Simulation summary

GGA-PBEsol predicts that V3W5(110) surface (P4/mmm, no. 123) (8.7 Å thin film) (remark: doubtful) has a mean density of states in a window of roughly ±0.2 eV centred on EF of 0.727 states/eV per atom. optB88-vdW predicts that ZrTi2V2N5(001) surface (I4/mmm, no. 139) (10.6 Å thin film) has a mean density of states in a window of roughly ±0.2 eV centred on EF of 0.682 states/eV per atom. BEEF-vdW predicts that a (010) slab of TiPd (≈11-Å-thick layer with the outermost Pd substituted by Au, indices in the ordered crystal's lattice basis) has a mean density of states in a window of roughly ±0.2 eV centred on EF of 1.401 states/eV per atom. HSE03 gives the (001) surface of TiMoSi4 (C2/m) (21.2 Å film) a mean density of states in a window of roughly ±0.2 eV centred on EF of 0.394 states/eV per atom. GGA-PBEsol gives Zr8C3N2(110) surface (C2/m, no. 12) (16.7 Å thin film) a mean density of states in a window of roughly ±0.2 eV centred on EF of 0.616 states/eV per atom. HSE gives Sc2Sb (P4/nmm, no. 129) a mean density of states in a window of roughly ±0.2 eV centred on EF of 0.694 states/eV per atom. DFT-LDA predicts that CoPdP (P4/nmm, no. 129) has a mean density of states in a window of roughly ±0.2 eV centred on EF of 0.263 states/eV per atom. GGA-PBEsol predicts that a (0001) film of Mn2Bi3 (about 9 Å thick, with Re for the outermost Mn) has a mean density of states in a window of roughly ±0.2 eV centred on EF of 0.793 states/eV per atom, a spin polarization P close to the Fermi level of -17.56 % and a max. atomic spin moment ms of 3.156 μ_B. vdW-DF predicts that a (001) slab of La3Pt2Cu4 (~8 Å thick ({10-11} of the parent hexagonal lattice), outermost Cu replaced by Ag) has a mean density of states in a window of roughly ±0.2 eV centred on EF of 0.617 states/eV per atom. HSEsol gives Co4Pd (R-3m, no. 166) (remark: doubtful: the cells may be in different spin or electronic states, so their differences needn't come from the stated change) a mean density of states in a window of roughly ±0.2 eV centred on EF of 0.561 states/eV per atom, a spin polarization P close to the Fermi level of -61.95 % and a max. atomic spin moment ms of 2.158 μ_B. HSE predicts that BaCu2Si (P6_3/mmc, no. 194) has a mean density of states in a window of roughly ±0.2 eV centred on EF of 0.311 states/eV per atom. r²SCAN predicts that PtPd2Ge4 (R-3m) has a mean density of states in a window of roughly ±0.2 eV centred on EF of 0.337 states/eV per atom. HISS predicts that ZrAuIn(11-20) surface (P6_3mc, no. 186) (9.1 Å thin film) has a mean density of states in a window of roughly ±0.2 eV centred on EF of 0.514 states/eV per atom. HSE06+D3(BJ) gives an ultrathin sheet of InSb2Se (R3m, no. 160) (thickness 1 layer) a mean density of states in a window of roughly ±0.2 eV centred on EF of 0.532 states/eV per atom. r2SCAN+SOC gives VIr2Zn(110) surface (P4/mmm, no. 123) (3.9 Å thin film) a mean density of states in a window of roughly ±0.2 eV centred on EF of 0.685 states/eV per atom. GGA-PBEsol gives Y4NbN5(110) surface (I4, no. 79) (10.6 Å thin film) a mean density of states in a window of roughly ±0.2 eV centred on EF of 0.333 states/eV per atom. DFT-LDA predicts that V10Mo(100) surface (C2/m, no. 12) (15.9 Å thin film) has a mean density of states in a window of roughly ±0.2 eV centred on EF of 1.407 states/eV per atom. r2SCAN+SOC gives La2Sc3(11-20) surface (R-3m, no. 166) (5.1 Å thin film) a mean density of states in a window of roughly ±0.2 eV centred on EF of 1.684 states/eV per atom. GGA-PBEsol predicts that ordered Zr0.5Ti0.5AsTe (Imm2, no. 44) has a mean density of states in a window of roughly ±0.2 eV centred on EF of 0.124 states/eV per atom, an arithmetic mean of the Voigt and Reuss shear moduli of 69.57 GPa, a Hill-averaged Young's modulus of 167.6 GPa, a Poisson's ratio νH in the Hill approximation of 0.204, an isotropic aggregate VP of 5.093 km s⁻¹ and a polycrystalline shear wave velocity of 3.104 km s⁻¹. vdW-DF3-opt2 gives a (110) slab of lanthanum monoantimonide (LaSb) (~15 Å thick, outermost La replaced by Y) a mean density of states in a window of roughly ±0.2 eV centred on EF of 0.506 states/eV per atom. r²SCAN predicts that Y4ScCu5(110) surface (P4/mmm, no. 123) (4.8 Å thin film) (remark: doubtful) has a mean density of states in a window of roughly ±0.2 eV centred on EF of 0.899 states/eV per atom. DFT-LDA predicts that BaNiGe (P4/nmm, no. 129) has a mean density of states in a window of roughly ±0.2 eV centred on EF of 0.668 states/eV per atom. HSE03 predicts that Ag8Cu (P-31m) has a mean density of states in a window of roughly ±0.2 eV centred on EF of 0.215 states/eV per atom. HISS+SOC predicts that RuRh2Pt(100) surface (I4/mmm, no. 139) (9.5 Å thin film) has a mean density of states in a window of roughly ±0.2 eV centred on EF of 0.840 states/eV per atom. HLE17 gives gadolinium monosilicide (GdSi) (Pnma, no. 62) a mean density of states in a window of roughly ±0.2 eV centred on EF of 1.881 states/eV per atom, a spin polarization P close to the Fermi level of -76.60 % and a max. atomic spin moment ms of 6.696 μ_B. HSE predicts that LuPtAl(010) surface (Pnma, no. 62) (8.7 Å thin film) has a mean density of states in a window of roughly ±0.2 eV centred on EF of 0.433 states/eV per atom. HSE predicts that a (100) slab of BaNi2Si (~10 Å thick, outermost Ba replaced by Sr) has a mean density of states in a window of roughly ±0.2 eV centred on EF of 0.323 states/eV per atom. r2SCAN+rVV10 gives the (100) surface of RhCo2Pt (I-4m2) (5.5 Å film) a mean density of states in a window of roughly ±0.2 eV centred on EF of 0.955 states/eV per atom and a max. atomic spin moment ms of 2.218 μ_B. GGA-PBEsol gives RuCo5Ni(11-20) surface (R3m, no. 160) (5.0 Å thin film) a mean density of states in a window of roughly ±0.2 eV centred on EF of 1.288 states/eV per atom, a spin polarization P close to the Fermi level of -45.09 % and a max. atomic spin moment ms of 1.895 μ_B. r²SCAN predicts that a (100) slab of FeIr2Rh (~8 Å slab cut parallel to {110} of the tetragonal parent structure, with Cr occupying the outermost Fe sites) has a mean density of states in a window of roughly ±0.2 eV centred on EF of 1.259 states/eV per atom, a spin polarization P close to the Fermi level of 22.24 % and a max. atomic spin moment ms of 3.249 μ_B. r²SCAN predicts that SrAuIn(100) surface (Pnma, no. 62) (11.5 Å thin film) has a mean density of states in a window of roughly ±0.2 eV centred on EF of 0.624 states/eV per atom. WC predicts that CoPdAu2Sn4(010) surface (C2/m, no. 12) (10.3 Å thin film) has a mean density of states in a window of roughly ±0.2 eV centred on EF of 0.672 states/eV per atom.